DFT results

compound & space group & case & theory & remark & ²⁹Si A-tensor principal component of least magnitude [MHz] & middle principal silicon-29 HFC value by magnitude [MHz] & largest-magnitude principal value of the ²⁹Si hyperfine tensor [MHz] \\
\hline
4H-SiC & P63mc & vanadium (V, which isn't a vacancy) on Si's site next to interstitial H, 4H polytype, charge -2, spin 1, on the quasi-cubic site of Si, about Cs symmetry, nucleus: Si with 4 C at 1.83 to 1.93 Å and 1 H at 1.87 Å, 2.94 Å from the atom with the most spin, mean of 2 alike & DFT-HSE06 & the isotropic part lacks core polarization & -16.6 & -16.9 & -19.0 \\